Q: What does r²SCAN+rVV10 give for MnNpSe4 (space group P2/m)?
A: The electron mass (at 13° from a) is 0.34 m_e, the electron mass (along b) is 0.75 m_e and the electron mass (at 13° from the normal to the ab plane) is 0.90 m_e.